Computed values

Calculations on polar orthorhombic (Pca21) Hf0.5Zr0.5O2 with Mg on 3.12% of the cation sites and compensating vacancies on 1.56% of the O sites ((111) film at 0% biaxial strain, one quasi-random Zr16Hf15MgO63 cell, lowest unconstrained path found for polarization reversal in 32 formula units) with HSE06 on r2SCAN+rVV10 geometries (remark: not checked against measurements; its saddle is one of uniform reversal) yield a ferroelectric switching barrier of 44.3 meV per formula unit.

Calculations on polar orthorhombic (space group No. 29) ZrO2 co-substituted with La (6.25% of cation sites) and Ge (3.12% of cation sites) plus compensating O-site vacancies (1.56% of O sites) (0 GPa, one Zr29La2GeO63 quasirandom supercell, spatially uniform +P to −P switching, cross-plane oxygen motion through Pbcm) with DFT (PBEsol) (remark: not checked against measurements) yield a ferroelectric switching barrier of 126.5 meV per formula unit, a relative energy of the reversed state (initial state = 0, dopants not redistributed) of 11.4 meV per formula unit and a half the switched polarization along c of 72.2 μC cm⁻².

With DFT (PBEsol), we obtain for orthorhombic Pca2_1 HfO2:Y (6.25% of cation sites) with compensating vacancies on 1.56% and additional uncompensated vacancies on 3.12% of the O sites (0 GPa, one Hf30Y2O61 quasirandom supercell, spatially uniform +P to −P switching, cross-plane oxygen motion through Pbcm) (remark: not checked against measurements; an electronic state is unsure) a ferroelectric switching barrier of 156.3 meV per formula unit, a relative energy of the reversed state (initial state = 0, dopants not redistributed) of 17.7 meV per formula unit and a half the switched polarization along c of 66.0 μC cm⁻².

Calculations on polar orthorhombic (Pca21) HfO2 ((001) film at -1% biaxial strain, uniform polarization reversal with oxygen crossing the cation planes, through Pbcm) with DFT (LDA) (remark: not checked against measurements) yield a ferroelectric switching barrier of 172.0 meV per formula unit and a half the switched polarization along c of 67.2 μC cm⁻².